Calculated properties

RPBE run on TiNiB (Cmcm), compare: mixture finished: band gap in RPBE = 0.00 eV
RPBE run on Li2TmTl5 (P4/mmm, no. 123), compare: mixture (remark: 4f levels left out) finished: band gap in RPBE = 0.00 eV
RPBE run on NdTbO3 (P3m1, no. 156), compare: mixture (remark: 4f levels left out) finished: band gap in RPBE = 4.03 eV
RPBE run on NaPd3H (Pm-3m), compare: mixture finished: band gap in RPBE = 0.00 eV
RPBE run on NbBe2B2 (I4/mmm, no. 139), compare: mixture finished: band gap in RPBE = 0.00 eV
RPBE run on Ca3GaN (Pm-3m, no. 221), compare: mixture finished: band gap in RPBE = 0.00 eV
RPBE run on CuBe2BS4 (I-4, no. 82), compare: mixture finished: band gap in RPBE = 2.10 eV
RPBE run on Li3Cu2SbO6 (C2/m), compare: mixture finished: band gap in RPBE = 0.86 eV
RPBE run on L12 YPt3 (Pm-3m, no. 221), compare: elements finished: band gap in RPBE = 0.00 eV